Simulation summary

LaAu2InGe (P4/nmm) by r2SCAN -> electron occupation of the 5d subshell per lanthanum atom 2.1, normalized first moment of the occupied La 5d projected density of states about EF -2.45 eV, electron occupation of the 4f subshell per lanthanum atom 0.2, normalized first moment of the occupied La 4f projected density of states about EF -1.90 eV, electron occupation of the 5d subshell per gold atom 9.6, normalized first moment of the occupied Au 5d projected density of states about EF -5.10 eV
Ga4MgY5 (P4/mmm, tetragonal) by r2SCAN -> electron occupation of the 4d subshell per yttrium atom 2.2, normalized first moment of the occupied Y 4d projected density of states about EF -1.96 eV, electron occupation of the 4s subshell per gallium atom 1.2, normalized first moment of the occupied Ga 4s projected density of states about EF -6.48 eV, electron occupation of the 4p subshell per gallium atom 2.2, normalized first moment of the occupied Ga 4p projected density of states about EF -2.10 eV